First-principles data

| compound | space group | system | theory | remark | result | experiment |
|---|---|---|---|---|---|---|
| Li₂ZnGe | Cmcm, #63 | - | SevenNet-0 (machine-learned potential) | - | arithmetic mean of the Voigt and Reuss shear moduli 18.45 GPa; Young's modulus E in the Hill approximation 46.76 GPa; ν_VRH 0.268; speed of sound (longitudinal, polycrystalline) 3.961 km/s; transverse sound velocity vt of the polycrystalline aggregate 2.231 km/s; θD from elastic constants 287.3 K | - |
| LuScMn₂O₆ | P3̄m1, #164 | - | PBEsol | - | formation enthalpy -2.71 eV/atom | - |
| NbW₂MoSi₈ | P2/m, #10 | -0.5% biaxial strain in the (010) plane | LDA | - | cell volume per atom 13.4 Å³ per atom | - |
| CuBi | P63/mmc | - | SevenNet-l3i5 (machine-learned potential) | - | formation enthalpy 0.11 eV/atom | - |
| NaBa₃BiO₆ | R3̄c, #167 | -1% uniaxial strain along [1-100] | LDA | - | electron effective mass m* 0.51 m₀ | - |
| SnZn₄S₃Se₂ | R3m, #160 | - | LAK | - | direction-averaged hole mass mh (harmonic mean) 0.462 m₀ | - |
| zinc-blende silicon carbide | - | - | PBE+D2 | - | computed Eg^dir 4.563 eV | smallest direct gap 6.0 eV (3C, 298 K) |
| WS₂ (tungsten disulfide) | - | free-standing 2D crystal | SevenNet-0 (machine-learned potential) | - | average in-plane Young's modulus Y2D 78.00 N/m | - |
| alpha-lithium aluminum oxide | R3̄m, #166 | +2.4% biaxial strain in the (0001) plane | PBEsol | - | lowest zone-center optical phonon frequency (negative if imaginary) 232.7 cm^-1; average ε∞ 3.157 | - |
| WVSeTe₃ | P3m1, #156 | - | vdW-DF-cx | doubtful: it includes the strain energy of another functional's geometry | formation enthalpy -0.24 eV/atom | - |
| TiN (titanium nitride) | Fm3̄m, #225 | on the lattice of VN | PBE | - | elastic stiffness coefficient c44 183.5 GPa; ν_VRH 0.253; speed of sound (longitudinal, polycrystalline) 11.10 km/s; transverse sound velocity vt of the polycrystalline aggregate 6.381 km/s; θD from elastic constants 1025 K | unstrained TiN (B1, Fm-3m): Debye temperature 636 K (calorimetric, computed per mole of metal atoms only, low-temperature specific heat); unstrained TiN (Fm-3m): Poisson's ratio 0.25, longitudinal speed of sound 9.4 km/s (Brillouin scattering), transverse speed of sound 5.72 km/s (Brillouin scattering); unstrained TiN (cubic, Fm-3m): C44 163 GPa |
| SnSi₃ | P3m1, #156 | +2.4% uniaxial strain along [1-100] | PET-MAD-S 1.6 (machine-learned potential) | without LO-TO splitting | maximum zone-center phonon frequency (no LO-TO splitting) 465 cm^-1 | - |
| VMoS₂Se₂ | P6̄m2, #187 | +2.4% biaxial strain in the (0001) plane | r2SCAN+rVV10 | - | magnetic moment per atom 0.17 μB per atom | - |
| La₄MnFe₃O₁₂ | P1̄, #2 | - | PBE+U | - | lattice parameter a 5.577 angstrom; b lattice parameter 5.709 angstrom; cell length c 7.871 angstrom | - |
| Bi₄O₄Cl₃Br | Amm2, #38 | - | SevenNet-0+D3(BJ) (machine-learned potential) | - | lowest zone-center optical phonon frequency (negative if imaginary) 58.79 cm^-1 | - |
| V₂TaMoP₄ | P6̄m2, #187 | -3% biaxial strain in the (0001) plane, other dimensions held | PBE | - | density of electronic states g(E) within roughly 0.4 eV on either side of the Fermi level 0.371 states/eV per atom; direction-averaged in-plane stress σip (positive for tension) -13.20 GPa | - |
| FeNiBP | Pm, #6 | at 2 GPa | PBEsol | - | lattice parameter a 4.084 angstrom; b lattice parameter 3.213 angstrom; cell length c 5.714 angstrom; ρ_calc 6.930 g/cc; avg. NN distance rNN 2.045 angstrom; shortest P nearest-neighbour distance 1.967 angstrom | - |
| PdNi₃Ge₂Si₂ | Pm, #6 | - | PBE | doubtful: it includes the strain energy of another functional's geometry | formation enthalpy -0.38 eV/atom | - |
| CdHgSe₂ | P3m1, #156 | -1.5% biaxial strain in the (11-20) plane | PET-MAD-S 1.6 (machine-learned potential) | - | elastic strain energy 2.404 meV atom⁻¹; direction-averaged in-plane stress σip (positive for tension) -0.879 GPa | - |
| Ru2PdNiSi8 | P2/m | - | PBEsol | - | density of electronic states g(E) within roughly 0.4 eV on either side of the Fermi level 0.358 states/eV per atom | - |
| Ba₂SrSO₆ | Fm3̄m, #225 | - | HSE06@PBE | - | computed E_gap 5.67 eV | - |
| CuSnF₆ | R3̄, #148 | +1% uniaxial strain along [0001] | PBE | - | magnetic moment per atom 0.12 μB per atom | - |
| InAlN2 | P3m1 | - | HSE06 | - | computed E_gap 1.56 eV | Al0.5In0.5N (alloy, wurtzite, P63mc): optical gap 2.56 eV (film, sputtered on sapphire, degenerate n-type 10^20-10^21 cm-3, Burstein-Moss shifted) |
| KLaZr₂O₆ | Imm2, #44 | - | PBE | - | relative energy E_rel (reference: Pmma structure) 29.98 meV atom⁻¹ | - |